Calculated properties

| formula | method | remark | ΔE_elec of reaction [eV] | reaction free energy ΔG(T = 200 °C, pi = 1 bar for each gas) [eV] | reaction free energy ΔG(T = 300 °C, pi = 1 bar for each gas) [eV] | reaction free energy ΔG(T = 400 °C, pi = 1 bar for each gas) [eV] |
|---|---|---|---|---|---|---|
| reaction MoOF4(g) + 3 HCOOH(g) → Mo(s) + 3 CO2(g) + H2O(g) + 4 HF(g) | RPBE//rev-vdW-DF2 | this method missed its lab check, putting depositions too far uphill | 0.91 | -1.64 | -2.15 | -2.65 |
| reaction Ru(MeCp)2(g) + 31/2 O2(g) → Ru(s) + 12 CO2(g) + 7 H2O(g) | rev-vdW-DF2 | this method missed its lab check, putting depositions too far uphill | -64.26 | -65.25 | -65.54 | -65.85 |
| overall reaction RhF6(g) + 3 CH3CH(CH3)OH(g) → Rh(s) + 3 CH3C(CH3)O(g) + 6 HF(g) | rev-vdW-DF2 | this method missed its lab check, putting depositions too far uphill | -5.09 | -9.12 | -9.88 | -10.65 |